DFT results

crystal & symmetry & system & functional & remark & result \\
\hline
HfPd3Si5 & Imm2 & - & HSE & - & D(E) averaged from about 0.2 eV below to about 0.2 eV above EF 0.240 states/eV per atom \\
AmO2 & Fm-3m & - & PBEsol+SOC & doubtful & D(E) averaged from about 0.2 eV below to about 0.2 eV above EF 1.065 states/eV per atom \\
CuGa2S4 & P-3m1 & - & HSE & - & D(E) averaged from about 0.2 eV below to about 0.2 eV above EF 0.335 states/eV per atom \\
In2RuAlO6 & R-3 & - & GGA-PBEsol & - & D(E) averaged from about 0.2 eV below to about 0.2 eV above EF 0.404 states/eV per atom; spin polarization near EF -95.04 %; highest spin magnetic moment among all atomic sites 0.763 μ_B \\
Ti5Mo4Co & P4/mmm & - & r²SCAN+rVV10 & - & D(E) averaged from about 0.2 eV below to about 0.2 eV above EF 1.258 states/eV per atom; spin polarization near EF -0.44 %; highest spin magnetic moment among all atomic sites 1.257 μ_B \\
HfRh4In2Si & P4/mmm & - & GGA-PBEsol & - & D(E) averaged from about 0.2 eV below to about 0.2 eV above EF 0.476 states/eV per atom; Voigt–Reuss–Hill shear modulus 56.28 GPa; E_Hill 154.3 GPa; C11 242.5 GPa; C12 178.3 GPa; C13 171.2 GPa \\
TiVPd4 & C2/m & - & WC & - & D(E) averaged from about 0.2 eV below to about 0.2 eV above EF 0.904 states/eV per atom \\
γ-MoC & P-6m2 & +3.6% shear strain between [0001] and [11-20] & r²SCAN+rVV10 & - & D(E) averaged from about 0.2 eV below to about 0.2 eV above EF 0.200 states/eV per atom; ⟨vF⟩ 5.786 10⁵ m/s; strain energy 11.23 meV/atom; shear stress 9.665 GPa \\
MgGa2Te4 & I422 & at 4 GPa & r²SCAN & - & D(E) averaged from about 0.2 eV below to about 0.2 eV above EF 0.055 states/eV per atom \\
Au2NiIn & I4/mmm & - & r²SCAN & - & D(E) averaged from about 0.2 eV below to about 0.2 eV above EF 0.464 states/eV per atom; ⟨vF⟩ 8.208 10⁵ m/s \\
Mn2Co3Ge & P-3m1 & - & WC & - & D(E) averaged from about 0.2 eV below to about 0.2 eV above EF 0.344 states/eV per atom; spin polarization near EF 99.72 %; highest spin magnetic moment among all atomic sites 2.858 μ_B \\
rutile RuO2 & - & - & TASK & - & D(E) averaged from about 0.2 eV below to about 0.2 eV above EF 0.518 states/eV per atom \\
VSn2Se6 & C2/m & +2% uniaxial strain along [010] & vdW-DF-C09 & - & D(E) averaged from about 0.2 eV below to about 0.2 eV above EF 0.554 states/eV per atom; spin polarization near EF 76.32 %; highest spin magnetic moment among all atomic sites 1.307 μ_B \\
gamma-CuTi-type TiAg & - & -1.6% uniaxial strain along [110] & LAK & doubtful & D(E) averaged from about 0.2 eV below to about 0.2 eV above EF 0.379 states/eV per atom; ⟨vF⟩ 4.323 10⁵ m/s \\
Cu4Al & R-3m & +5.4% shear strain between [0001] and [11-20] & WC & - & D(E) averaged from about 0.2 eV below to about 0.2 eV above EF 0.317 states/eV per atom; strain energy 5.918 meV/atom; shear stress 2.954 GPa \\
Cd2LaPt & Cmcm & - & GGA-PBEsol & - & D(E) averaged from about 0.2 eV below to about 0.2 eV above EF 0.417 states/eV per atom \\
Sc2InO & R-3m & - & MS1 & - & D(E) averaged from about 0.2 eV below to about 0.2 eV above EF 0.311 states/eV per atom; ⟨vF⟩ 4.988 10⁵ m/s \\
VMoNi8 & P4/m & - & GGA-PBEsol & - & D(E) averaged from about 0.2 eV below to about 0.2 eV above EF 1.181 states/eV per atom; Voigt–Reuss–Hill shear modulus 101.0 GPa; E_Hill 266.6 GPa; C11 353.9 GPa; C12 176.1 GPa; C13 207.1 GPa \\
NiGe2SeTe2 & I4/mmm & - & SOGGA11 & not the ground state; doubtful & D(E) averaged from about 0.2 eV below to about 0.2 eV above EF 0.578 states/eV per atom \\
Ta2Si & I4/mcm & +2.4% uniaxial strain along [110] & HSE & - & D(E) averaged from about 0.2 eV below to about 0.2 eV above EF 0.389 states/eV per atom \\
Y2TaMoCSi2 & Cm & on the lattice of Y2CrMoCSi2 & GGA-PBEsol & - & D(E) averaged from about 0.2 eV below to about 0.2 eV above EF 0.441 states/eV per atom \\
TiCl3 & - & sheet, +4% uniaxial strain along a shortest lattice vector, other dimensions held & GGA-PBEsol & - & D(E) averaged from about 0.2 eV below to about 0.2 eV above EF 0.558 states/eV per atom; spin polarization near EF 99.94 %; highest spin magnetic moment among all atomic sites 0.831 μ_B; strain energy 3.553 meV/atom; uniaxial stress (tension positive) 1.277 N/m \\
Au6CuAl2 & C2/m & +2.4% biaxial strain in the (001) plane & r²SCAN & - & D(E) averaged from about 0.2 eV below to about 0.2 eV above EF 0.278 states/eV per atom; strain energy 4.785 meV/atom \\
Li8In & I4/mmm & - & SCAN & doubtful: the k-mesh, or the interpolation on it, may be too coarse & D(E) averaged from about 0.2 eV below to about 0.2 eV above EF 0.381 states/eV per atom \\